Simulation summary

[r2SCAN+rVV10] amorphous SiO2 with 4.1 OH/nm², reaction O-[C8H11O2Si]* + HfCl4 → O-HfCl3* + [C8H11O2Si]Cl at a full inhibitor layer of trimethoxy(phenyl)silane (bound by SiPh(OMe)3 + H* → SiC8H11O2* + CH4O; 2.1 per nm²), less one molecule per cell,, A = 1.45 nm² per cell (remark: one patch of a glass that a learned potential made; the reference layer relaxed to a lower form; the slab has a lower form): transition-state Bader charge of the reacting O atom = -1.55 e, transition-state Bader charge of the reacting Si atom = 3.10 e, transition-state Bader charge of the reacting Hf atom = 2.51 e, transition-state Bader charge of the reacting Cl atom = -0.72 e